DFT results

Crystal & Space group & Functional & Shear modulus [GPa] & Young's modulus [GPa] \\
\hline
triclinic MoAlO4 & P-1 & DFT-r2SCAN & 134 & 337 \\
cubic strontium ferrate(IV) & - & r2SCAN+U & 102 & 255 \\